CdGeAsP in I2<sub>1</sub>2<sub>1</sub>2<sub>1</sub>
functional: perturbation theory (r2SCAN)
optical dielectric constant (AMSET input): 12.4

LaZrO2N in Pnma
functional: perturbation theory (r2SCAN)
optical dielectric constant (AMSET input): 6.3

Rb<sub>2</sub>Sn<sub>2</sub>O<sub>3</sub> in R-3m
functional: perturbation theory (r2SCAN)
optical dielectric constant (AMSET input): 4.4

Zn<sub>2</sub>Te<sub>3</sub>O<sub>8</sub> in C2/c
functional: perturbation theory (r2SCAN)
optical dielectric constant (AMSET input): 4.1

CuCd<sub>2</sub>AlSe<sub>2</sub>S<sub>2</sub> in Cm
functional: perturbation theory (r2SCAN)
optical dielectric constant (AMSET input): 6.0

CdZn<sub>2</sub>Te<sub>3</sub> in Imm2, temperature: 900, bands: hse06, carriers: holes, doping: 19
functional: perturbation theory (r2SCAN)
optical dielectric constant (AMSET input): 7.8

Ag<sub>2</sub>CdSiS<sub>4</sub> in Pc, temperature: 600, bands: hse06, carriers: electrons, doping: 19
functional: perturbation theory (r2SCAN)
optical dielectric constant (AMSET input): 5.8

Cs2SnBr6 in Fm-3m
functional: perturbation theory (r2SCAN)
optical dielectric constant (AMSET input): 3.2

ordered AgIn<sub>0.5</sub>Ga<sub>0.5</sub>S<sub>2</sub> in I-4
functional: perturbation theory (r2SCAN)
optical dielectric constant (AMSET input): 6.4

CdI2-type silicon disulfide
functional: perturbation theory (r2SCAN)
optical dielectric constant (AMSET input): 6.2

stannite copper zinc germanium sulfide, temperature: 300, bands: hse06, carriers: electrons, doping: 19
functional: perturbation theory (r2SCAN)
optical dielectric constant (AMSET input): 8.1

potassium metatitanate (K<sub>2</sub>TiO<sub>3</sub>) in Cmcm
functional: perturbation theory (r2SCAN+U)
optical dielectric constant (AMSET input): 3.1

Na<sub>2</sub>UTeO<sub>7</sub> in Ama2
functional: perturbation theory (r2SCAN)
optical dielectric constant (AMSET input): 3.7

B3 beryllium telluride, temperature: 600, bands: hse06, carriers: electrons, doping: 19
functional: perturbation theory (r2SCAN)
optical dielectric constant (AMSET input): 6.9

AgGa5Te8 in P-42m
functional: perturbation theory (r2SCAN)
optical dielectric constant (AMSET input): 10.0

ordered Hg<sub>0.25</sub>Zn<sub>0.75</sub>Se in Pmn2<sub>1</sub>, temperature: 600, bands: hse06, carriers: holes, doping: 19
functional: perturbation theory (r2SCAN)
optical dielectric constant (AMSET input): 7.2

Ag<sub>2</sub>SnCl<sub>6</sub> in R-3
functional: perturbation theory (r2SCAN)
optical dielectric constant (AMSET input): 3.6

SrSCl in Immm
functional: perturbation theory (r2SCAN+U)
optical dielectric constant (AMSET input): 3.3

InSbTe3 in R3m
functional: perturbation theory (r2SCAN)
optical dielectric constant (AMSET input): 23.9

Ga4GeSb2Te in I-42m
functional: perturbation theory (r2SCAN)
optical dielectric constant (AMSET input): 14.8

HgZn3Te4 in I-42m, temperature: 600, bands: hse06, carriers: electrons, doping: 19
functional: perturbation theory (r2SCAN)
optical dielectric constant (AMSET input): 8.9

PtSnSe in P2<sub>1</sub>3, temperature: 600, bands: hse06, carriers: holes, doping: 19
functional: perturbation theory (r2SCAN)
optical dielectric constant (AMSET input): 21.7

Mg<sub>2</sub>HgTe<sub>3</sub> in Imm2, temperature: 600, bands: hse06, carriers: holes, doping: 19
functional: perturbation theory (r2SCAN)
optical dielectric constant (AMSET input): 6.6

Mg<sub>3</sub>In<sub>2</sub>Se<sub>6</sub> in R-3m, temperature: 900, bands: hse06, carriers: electrons, doping: 19
functional: perturbation theory (r2SCAN)
optical dielectric constant (AMSET input): 6.2

SiTeS in P-1, temperature: 600, bands: hse06, carriers: electrons, doping: 19
functional: perturbation theory (r2SCAN)
optical dielectric constant (AMSET input): 5.6

BiSbTe<sub>3</sub> in P2<sub>1</sub>/m, temperature: 600, bands: hse06, carriers: electrons, doping: 19
functional: perturbation theory (r2SCAN)
optical dielectric constant (AMSET input): 28.7

TiSnO<sub>4</sub> in P-42<sub>1</sub>m, temperature: 900, bands: hse06, carriers: holes, doping: 19
functional: perturbation theory (r2SCAN+U)
optical dielectric constant (AMSET input): 5.2

NbTe<sub>4</sub>Br in C2/c
functional: perturbation theory (r2SCAN)
optical dielectric constant (AMSET input): 13.4

Sr3AlO4F in I4/mcm
functional: perturbation theory (r2SCAN)
optical dielectric constant (AMSET input): 3.2

TiGeO<sub>3</sub> in R-3
functional: perturbation theory (r2SCAN+U)
optical dielectric constant (AMSET input): 5.5

Ba<sub>4</sub>In<sub>6</sub>O<sub>13</sub> in Iba2
functional: perturbation theory (r2SCAN)
optical dielectric constant (AMSET input): 4.3

In6TeO12 in R-3
functional: perturbation theory (r2SCAN)
optical dielectric constant (AMSET input): 4.3